DFT results

(001)-oriented TiO₂/SnO₂ superlattice in the rutile structure, 7 and 1 cation planes in turn, stress-free, space group Pmna
functional: DD-PBE0 on r²SCAN+rVV10 geometries
remark: not checked against measurements
computed bandgap: 3.18 eV

Ge-substituted Pca2₁ Hf₀.₅Zr₀.₅O₂, 6.25% of cation sites, (111) film at +1% biaxial strain, one quasi-random Hf15Zr15Ge2O64 cell
functional: PBEsol
remark: not checked against measurements
computed bandgap (counting any defect levels): 3.76 eV

polar orthorhombic (Pca21) Hf0.5Zr0.5O2 with uncompensated vacancies on 1.56% of the O sites, stress-free, one quasi-random Hf16Zr16O63 cell
functional: HSE06
remark: not checked against measurements
computed bandgap (counting any defect levels): 2.39 eV

orthorhombic Pca2_1 Hf₀.₅Zr₀.₅O₂ with Gd and Ge on 6.25% and 3.12% of the cation sites and compensating V_O on 1.56% of the O sites, stress-free, one quasi-random Zr15Hf14Gd2GeO63 cell, lowest unconstrained path found for polarization reversal in 32 formula units
functional: HSE06 on r²SCAN+rVV10 geometries
remark: 4f levels left out
computed bandgap (at the transition state): 5.20 eV

layered hexagonal phase of GaN with a boron cation fraction of 8.33%, constrained to stay flat, clamped to the wurtzite phase's (0001) plane at -3% biaxial strain, one quasi-random Ga44B4N48 cell
functional: LDA
remark: the same calculation in HSE06 missed its lab check
computed bandgap (counting any defect levels): 1.91 eV

Mg/Si co-substituted wurtzite AlN with cation-site fractions of 8.33% Mg and 8.33% Si, (0001) film at +1% biaxial strain, one quasi-random Al40Mg4Si4N48 cell
functional: r²SCAN+rVV10
remark: the same calculation in HSE06 missed its lab check
computed bandgap (counting any defect levels): 4.01 eV

perovskite SrTiO3 with 1 Hf for Ti in 4 formula units, (110) film clamped to the lattice of SrRuO3, space group P1
functional: DD-PBE0 on r²SCAN+rVV10 geometries
remark: not checked against measurements; for one orientation of the dopants
computed bandgap: 3.88 eV

polar orthorhombic (Pca21) HfO2 with Al on 6.25% of the cation sites and compensating vacancies on 1.56% of the O sites, (001) film at -3% biaxial strain, one quasi-random Hf30Al2O63 cell, uniform polarization reversal with the polar and spacer layers swapping roles
functional: HSE06 on r²SCAN+rVV10 geometries
computed bandgap (at the transition state): 5.51 eV

rutile TiO₂ with 1 Mg substituting for Ti and 1 Mg interstitial per 8 formula units, lowest arrangement found, stress-free, space group P1
functional: HSE06 on r²SCAN+rVV10 geometries
remark: not checked against measurements
computed bandgap: 4.24 eV

tetragonal Hf₀.₅Zr₀.₅O₂ in P42/nmc with Y at 6.25% of the cation sites, compensating O vacancies at 1.56% and non-compensating O vacancies at 1.56% of the O sites, stress-free, one quasi-random Hf15Zr15Y2O62 cell
functional: r2SCAN
remark: not checked against measurements; the tetragonal cell has distorted in this method
computed bandgap (counting any defect levels): 1.44 eV

CaTiO₃ with the perovskite structure, (110) film at -2% biaxial strain, space group Pnma
functional: HSE06 on r²SCAN+rVV10 geometries
remark: not checked against measurements
computed bandgap: 4.01 eV

lanthanum–gallium co-doped tetragonal ZrO₂ (P42/nmc), on 6.25% and 6.25% of cation sites respectively, with 3.12% of O sites vacant as compensation, stress-free, one quasi-random Zr28La2Ga2O62 cell
functional: HSE06
remark: not checked against measurements; the tetragonal cell is distorted, and is tetragonal only on average
computed bandgap (counting any defect levels): 5.56 eV

wurtzite AlN with In on 33.3% of the cation sites, (0001) film at 0% biaxial strain, one quasi-random Al32In16N48 cell
functional: r²SCAN+rVV10
remark: the same calculation in HSE06 missed its lab check
computed bandgap (counting any defect levels): 2.45 eV

bilayer WS₂ on monolayer MoS₂ with the bottom-to-top stacking sequence AbA/CaC/AcA, sites lettered from the bottom, anions in capitals, strained to a common lattice
functional: rev-vdW-DF2 with spin-orbit coupling
remark: not checked against measurements
computed bandgap: 1.07 eV

rock salt-type AlN:Lu (4.17% of cations), stress-free, one quasi-random Al46Lu2N48 cell
functional: HSE06 on r²SCAN+rVV10 geometries
remark: this method missed its lab check
computed bandgap (counting any defect levels): 5.40 eV

antipolar orthorhombic (Pbca) Hf0.5Zr0.5O2 with Al on 6.25% of the cation sites and compensating vacancies on 1.56% of the O sites, clamped to the polar phase's (001) plane at 0% biaxial strain, in its own lowest orientation, one quasi-random Hf15Zr15Al2O63 cell
functional: LDA
remark: not checked against measurements
computed bandgap (counting any defect levels): 3.65 eV